Calculated properties

NaSbO₃/SrGeO₃ interface, pseudomorphic on NaSbO₃(001) by a dielectric-dependent hybrid + SOC (remark: this method failed a lab check: barrier for electrons) -> conduction band offset Ec(SrGeO₃) − Ec(NaSbO₃) -0.390 eV
InₓAl₁₋ₓAs (x = 0.625)/In₀.₅₆₂₅Al₀.₀₆₂₅Ga₀.₃₇₅As interface, pseudomorphic on InP(001) by HSE06 + SOC -> conduction band offset Ec(In₀.₅₆₂₅Al₀.₀₆₂₅Ga₀.₃₇₅As) − Ec(In₀.₆₂₅Al₀.₃₇₅As) -0.319 eV, valence band offset Ev(In₀.₆₂₅Al₀.₃₇₅As) − Ev(In₀.₅₆₂₅Al₀.₀₆₂₅Ga₀.₃₇₅As) -0.138 eV, theoretical Eg(In₀.₆₂₅Al₀.₃₇₅As) 1.149 eV, theoretical Eg(In₀.₅₆₂₅Al₀.₀₆₂₅Ga₀.₃₇₅As) 0.691 eV
Al0.8125Ga0.1875N/Al0.25Ga0.75N on AlN(0001) by HSE06 + SOC -> conduction band offset Ec(Al₀.₂₅Ga₀.₇₅N) − Ec(Al₀.₈₁₂₅Ga₀.₁₈₇₅N) -0.767 eV, theoretical Eg(Al₀.₈₁₂₅Ga₀.₁₈₇₅N) 5.180 eV, theoretical Eg(Al₀.₂₅Ga₀.₇₅N) 3.856 eV
In0.375Al0.625N/Al0.5625Ga0.4375N on GaN(0001) by HSE06 + SOC -> conduction band offset Ec(Al₀.₅₆₂₅Ga₀.₄₃₇₅N) − Ec(In₀.₃₇₅Al₀.₆₂₅N) 1.085 eV, theoretical Eg(In₀.₃₇₅Al₀.₆₂₅N) 2.795 eV, theoretical Eg(Al₀.₅₆₂₅Ga₀.₄₃₇₅N) 4.217 eV